Formula  Symmetry  System  Method  Remark  Workfunction [eV]  measured
orthorhombic LiNb2O5  Pmmn  (010) facet, 18.2-Å-thick slab  PBE  -  3.3  -
BaRh2AsP  I4mm  (100) surface, 7.9 Å film  PBEsol  -  3.9  -
rhombohedral TaSiC2  R3m  (11-20) facet, 4.8-Å-thick slab  PBEsol  -  4.5  -
monoclinic NiAl3 (nickel trialuminide)  C2/m  (010) facet, 5.6-Å-thick slab  PBEsol  -  4.4  -
monoclinic Hf2ZrWC4  C2/m  (010) facet, 8.0-Å-thick slab  PBEsol  -  3.5  -
CSi2  Imma  (110) surface, 7.6 Å film  PBEsol  -  4.6  -
hexagonal HfMoN2  P-6m2  (11-20) facet, 5.9-Å-thick slab  r2SCAN  -  4.0  -
L11 NiCu  R-3m  (11-20) facet, 7.4-Å-thick slab  LDA  -  4.9  -
orthorhombic CoFe  Cmmm  (100) facet, 8.3-Å-thick slab  PBE  -  3.4  -
Mo (molybdenum)  -  film with its surfaces parallel to the (110) planes, roughly 9 Å in thickness, outermost Mo sites occupied by Fe  PBEsol  -  4.4  -
monoclinic Sn2Sb2Te5  Cm  (010) facet, 9.3-Å-thick slab  PBEsol  -  4.5  -
Hf  Fm-3m  (110) surface, 14.0 Å film  optB86b-vdW  -  3.5  Hf (P63/mmc): work function 3.65 eV (polycrystal, preferred literature value)
orthorhombic ThGe2 (thorium digermanide)  Cmcm  (001) facet, 4.0-Å-thick slab  PBEsol  -  3.8  -
hexagonal InBi (indium bismuthide)  P6_3/mmc  (10-10) facet, 10.8-Å-thick slab  PBE+D3(BJ)  -  4.3  -
orthorhombic HfTiSi  Cmcm  (001) facet, 10.7-Å-thick slab  LDA  -  4.1  -
BP  -  O substituting for P in a sheet, 1 in 16  LDA  -  4.5  -
Ag2CuSb  Pmn21  (010) surface, 10.3 Å film  PBE+D4  -  4.5  -
CaC2-type lanthanum dicarbide  -  (001) facet, 13.1-Å-thick slab  PBE  -  3.9  -
L12 Pd3Fe  Pm-3m  (111) surface, 11.0 Å film  PBE  -  4.9  -
AuPt  -  film with its surfaces parallel to the (110) planes, roughly 8 Å in thickness, outermost Au sites occupied by Ti  LDA  -  4.8  -
orthorhombic ordered NiGe0.5Si0.5  Pmc2_1  (010) facet, 5.7-Å-thick slab  LDA  -  4.5  -
orthorhombic VW2CN2  Amm2  (010) facet, 4.3-Å-thick slab  r²SCAN+rVV10  -  4.4  -
VO2 (vanadium dioxide)  -  film with its surfaces parallel to the (100) planes, with a thickness of about 9 Å  r2SCAN  -  6.0  -
Bi2Se3 (bismuth(III) selenide)  -  point defect Sb_Se (3-fold site) in a sheet, dopant: Sb, 8.33%  PBEsol  doubtful  5.5  -